Compound; Space group; Theory; Result
SrO; P63/mmc; r2SCAN; "electron density-of-states effective mass 1.7 m₀; effective density of states for electrons at room temperature 5.7e+19 cm⁻³; spacing of the two lowest CBs 2.41 eV; hole mass 0.99 m₀; mdh* 1.4 m₀; Nv at room temperature 4.3e+19 cm⁻³"
orthorhombic O1 Se1 Sr1 Zn1; Cmc2_1, #36; r2SCAN; "electron density-of-states effective mass 0.25 m₀; effective density of states for electrons at room temperature 3.2e+18 cm⁻³; spacing of the two lowest CBs 1.55 eV; hole mass 0.69 m₀; mdh* 0.99 m₀; Nv at room temperature 2.5e+19 cm⁻³"
tetragonal Ag2 Fe2 O5 S2 Sr3; I4/mmm, #139; r2SCAN; "electron density-of-states effective mass 28 m₀; effective density of states for electrons at room temperature 3.6e+21 cm⁻³; gap to the next-higher conduction band in the same spin channel 0.00 eV; hole mass 1.4 m₀; mdh* 5.8 m₀; Nv at room temperature 3.5e+20 cm⁻³"
trigonal Ac1 Cr2 O8 Rb1; P-3m1, #164; r2SCAN; "electron density-of-states effective mass 5.1 m₀; effective density of states for electrons at room temperature 2.9e+20 cm⁻³; spacing of the two lowest CBs 0.00 eV; hole mass 4.5 m₀; mdh* 16 m₀; Nv at room temperature 1.6e+21 cm⁻³"
gamma-TeO2; -; r2SCAN; "electron density-of-states effective mass 1.8 m₀; effective density of states for electrons at room temperature 6.2e+19 cm⁻³; spacing of the two lowest CBs 0.24 eV; hole mass 3.7 m₀; mdh* 5.4 m₀; Nv at room temperature 3.1e+20 cm⁻³"
NaEuCu2F8; I422; r2SCAN; "electron density-of-states effective mass 13 m₀; effective density of states for electrons at room temperature 1.2e+21 cm⁻³; gap to the next-higher conduction band in the same spin channel 4.71 eV; energy of the opposite-spin conduction band minimum above the CBM 1.52 eV; hole mass 24 m₀; mdh* 9.4 m₀"
monoclinic F6 K2 W1; C2/m, #12; r²SCAN+U; "electron density-of-states effective mass 14 m₀; effective density of states for electrons at room temperature 1.3e+21 cm⁻³; gap to the next-higher conduction band in the same spin channel 0.99 eV; mdh* 24 m₀; Nv at room temperature 3e+21 cm⁻³; energy separation to the next valence band of the same spin 0.07 eV"
triclinic Co1 O24 P6 Ta3; P1, #1; r²SCAN+U; "electron density-of-states effective mass 11 m₀; effective density of states for electrons at room temperature 9.4e+20 cm⁻³; gap to the next-higher conduction band in the same spin channel 0.16 eV; energy of the opposite-spin conduction band minimum above the CBM 2.29 eV; hole mass 17 m₀; mdh* 14 m₀"
triclinic C10H14ClMnN5O5; P-1, #2; r²SCAN+rVV10; "electron density-of-states effective mass 9.3 m₀; effective density of states for electrons at room temperature 7.2e+20 cm⁻³; gap to the next-higher conduction band in the same spin channel 0.04 eV; mdh* 15 m₀; Nv at room temperature 1.5e+21 cm⁻³; energy separation to the next valence band of the same spin 0.16 eV"
monoclinic Cs2 F6 Na1 Ti1; C2/m, #12; r²SCAN+U; "electron density-of-states effective mass 17 m₀; effective density of states for electrons at room temperature 1.7e+21 cm⁻³; gap to the next-higher conduction band in the same spin channel 0.00 eV; energy of the opposite-spin conduction band minimum above the CBM 0.65 eV; mdh* 13 m₀; Nv at room temperature 1.2e+21 cm⁻³"
monoclinic Bi1 Cl6 Rb3; P2_1/c, #14; r²SCAN+rVV10; "electron density-of-states effective mass 2.4 m₀; effective density of states for electrons at room temperature 9.5e+19 cm⁻³; spacing of the two lowest CBs 0.00 eV; hole mass 5.8 m₀; mdh* 6.4 m₀; Nv at room temperature 4e+20 cm⁻³"
monoclinic K1 Rb1 Se3 Si1; C2/m, #12; r²SCAN+rVV10; "electron density-of-states effective mass 0.94 m₀; effective density of states for electrons at room temperature 2.3e+19 cm⁻³; spacing of the two lowest CBs 1.04 eV; hole mass 2.3 m₀; mdh* 2.3 m₀; Nv at room temperature 8.6e+19 cm⁻³"
Cs2Cu2Si8O19; P21/m; r2SCAN; "electron density-of-states effective mass 23 m₀; effective density of states for electrons at room temperature 2.7e+21 cm⁻³; gap to the next-higher conduction band in the same spin channel 0.00 eV; mdh* 22 m₀; Nv at room temperature 2.6e+21 cm⁻³; energy separation to the next valence band of the same spin 0.00 eV"
orthorhombic Ga1 La2 Na1 S5; Cmc2_1, #36; r2SCAN; "electron density-of-states effective mass 1.2 m₀; effective density of states for electrons at room temperature 3.1e+19 cm⁻³; spacing of the two lowest CBs 0.24 eV; hole mass 0.80 m₀; mdh* 1.0 m₀; Nv at room temperature 2.6e+19 cm⁻³"
tetragonal Ag1 Al1 Se4 Zn2; I-42m, #121; r2SCAN; "electron density-of-states effective mass 0.15 m₀; effective density of states for electrons at room temperature 1.4e+18 cm⁻³; spacing of the two lowest CBs 1.34 eV; hole mass 0.93 m₀; mdh* 1.2 m₀; Nv at room temperature 3.1e+19 cm⁻³"
monoclinic F7 Li2 Rb2 Sr1; C2/m, #12; r2SCAN; "electron density-of-states effective mass 14 m₀; effective density of states for electrons at room temperature 1.4e+21 cm⁻³; hole mass 5.4 m₀; mdh* 10 m₀; Nv at room temperature 8.5e+20 cm⁻³; energy separation to the next valence band of the same spin 0.00 eV"